First-principles data

NH2/NH-terminated β-Si3N4(0001) (6.0 and 6.0 nm⁻², respectively), reaction N-H* + ScCp3 → N-Sc(C5H5)2* + CpH (first ligand exchange), A_cell = 1.50 nm² by r²SCAN+rVV10 → length of the new Sc-N bond in the product 2.06 Å